| Compound | Space group | Case | Method | Result |
|---|---|---|---|---|
| ordered ZnS0.75Se0.25 | No. 156 | - | r2SCAN | enthalpy of formation -0.94 eV per atom |
| Hg2ClI | I4mm | - | rev-vdW-DF2 | theoretical minimum vertical band gap 2.258 eV |
| lithium manganese(III) oxide | No. 13 | - | PBE | net magnetic moment μ 0.00 μB/atom |
| ordered MgS0.5Se0.5 | No. 115 | ε_biax = -1% in the (001) plane | LDA | ⟨ε∞⟩ 4.470; static refractive index n(0) averaged over directions 2.114; optical anisotropy Δn (ne − no) 0.005 |